Calculations on GaSnSe [R-3m] with r2SCAN+rVV10 yield a computed band-gap energy (incl. SOC) of 0.00 eV.
With r2SCAN meta-GGA, we obtain for Ru5Pt4 [I4/mmm] a computed band-gap energy (incl. SOC) of 0.00 eV.
Calculations on Ba2MgAu3As4 [P-4m2] with r2SCAN meta-GGA yield a computed band-gap energy (incl. SOC) of 0.00 eV.
Calculations on SrRhCuSb2 [P4/nmm] with HSE06 hybrid DFT yield a computed band-gap energy (incl. SOC) of 0.00 eV.
Calculations on K3PdPu2O9 [P-3m1] with r2SCAN meta-GGA yield a computed band-gap energy (incl. SOC) of 0.00 eV.
With r2SCAN meta-GGA, we obtain for CaIr2Si2 [P4/nmm] a computed band-gap energy (incl. SOC) of 0.00 eV.
With r2SCAN meta-GGA, we obtain for SrMg2Sn2 [P4/nmm] a computed band-gap energy (incl. SOC) of 0.00 eV.
Calculations on TiMoSn [I4/mmm] with r2SCAN meta-GGA yield a computed band-gap energy (incl. SOC) of 0.00 eV.